compound  symmetry  method  remark  energy given off in reacting with ice [eV per molecule]
beta-USi2  P6/mmm  r2SCAN meta-GGA  -  2.42
U2TcC2  I4/mmm  r2SCAN meta-GGA  the crystal is unstable  3.91
UVB4  Pbam  r2SCAN meta-GGA  the crystal is unstable  2.72
UPtAs  P6_3mc  r2SCAN meta-GGA  -  1.93